First-principles data

With DFT (PBEsol), we obtain for ZrPtCuAl (F-43m) an electronic DOS in a window of about ±0.2 eV centered on the Fermi energy of 0.368 states/eV per atom, an average Fermi velocity of 3.685 10⁵ m/s, a polycrystalline shear modulus in the Voigt-Reuss-Hill approximation of 30.10 GPa, a VRH Young's modulus of 85.25 GPa, an elastic tensor component C11 of 193.7 GPa and an elastic tensor component C12 of 156.8 GPa.